First-principles data

According to PBEsol, ordered WS1.25Se0.75 (Pm, no. 6) (Pm order with 25% unlike pairs) (remark: doubtful: it includes the strain energy of another functional's geometry) has an E_rel (reference: Pm ordering, 45% unlike pairs) of 4.406 meV atom⁻¹.